First-principles data

With LDA, we obtain for Hf4 Mo1 Nb1 [Cmmm] (remark: doubtful: it includes the strain energy of another functional's geometry) a ΔE<sub>mix</sub> vs. Cmmm Hf<sub>5</sub>Mo and Cmmm Nb<sub>5</sub>Mo of 69.47 meV atom⁻¹.